First-principles data

compound, symmetry, case, functional, remark, result, measured
cubic perovskite BaGeO3, -, -, PBE, -, volume per atom 12.6 Å³ per atom, -
SrPbZr2O6, I-42m, -, SevenNet-l3i5 (machine-learned potential), -, lowest q = 0 optical phonon frequency ν_opt (minus sign if imaginary) -96.77 cm^-1, -
Sr2SnTiO6, Pmm2, -, PBEsol, doubtful, directionally averaged hole effective mass (harmonic mean) 1.108 m_0, -
Fe3PdNi2, C2/m, under biaxial strain of +2% in the (001) plane, PBEsol, -, volume per atom 11.9 Å³ per atom, -
CrPtO2, C2/m, -1% biaxial strain in the (010) plane, PBEsol, -, a-axis length 4.785 angstrom; b 2.934 angstrom; unit cell dimension c 6.240 angstrom; ρ 10.90 g/cm3; mean NN distance 1.955 angstrom; shortest O nearest-neighbour distance 1.945 angstrom, -
α-quartz GeO2, P3_221, -, r2SCAN, -, bulk modulus B 41 GPa, bulk modulus = 39.1 GPa (α-quartz)
Al2O3, R3m, under biaxial strain of -1% in the (0001) plane, rigid-ion Morse (force field), -, lowest q = 0 optical phonon frequency ν_opt (minus sign if imaginary) 175.6 cm^-1, -
Hf3Se2S4, P-1, -, PET-OMAD-S+D3(BJ) (machine-learned potential), without LO-TO splitting, ω_max(Γ) 318 cm^-1, -